SnZn₂Si₂O₈ (C2/m, No. 12), neutral Zn-on-Si antisite (Zn_Si), simulation box of 26 atoms by WC (remark: doubtful: the moment doesn't fit the electron count, so bands are partly filled on this k-mesh) => net spin magnetisation per cell 0.517 Bohr magnetons, highest spin moment of any atom 0.118 Bohr magnetons
ZnIrMg, (110)-oriented film, ~9 Å thick, outermost Mg replaced by Cd by PBEsol => theoretical energy gap 0.00 eV
Cd5S4Se (I-4) by HSE06 => cell volume per atom 26.1 Å^3/atom
Ti₂WSi₂C₅ (R3m, No. 160), N substitutional on C (N_C) (site 5 of 5), x_N = 5% by r²SCAN => length of lattice vector a 3.166 Å, c lattice constant 41.01 Å, mean dopant-site bond length (CN = 4) 2.015 Å, per-atom volume change ΔV/V0 -0.664 %
In₄AgRh₅ (P4/mmm, No. 123) by HSE06 => theoretical energy gap 0.00 eV
rutile tin dioxide by HSE06 => formation enthalpy -1.73 eV per atom [experimental value: formation enthalpy = -577.6 kJ/mol (298 K)]
Sn₂Se₃ (tin sesquiselenide) (R3̄m, No. 166), 2D slab, 1 ML by rVV10 => DOS within ~0.2 eV of EF 0.520 states/eV per atom
In₄AuRh (P4/mmm, No. 123) by SevenNet-0 (machine-learned potential) => formation enthalpy -0.32 eV per atom
SnNi₄Sr₂As₃ (P4̄m2, No. 115), Bi substitutional on Sn (Bi_Sn), 1 out of 4 by r²SCAN => substitutional energy 0.59 eV
Ga₂AlPdNi₄ (P4/mmm, No. 123) by r²SCAN => theoretical energy gap 0.00 eV
HfCrSi (Pnma), Ta substituting for Hf, 1 in 8 by PBEsol => substitutional energy 0.48 eV
CoFe₃B₄ (Cm, No. 8) by PET-OMat-S (machine-learned potential) => compression modulus 254 GPa